According to r2SCAN+U, Na3FeF5 in C2/c has a formation energy of -2.72 eV/atom.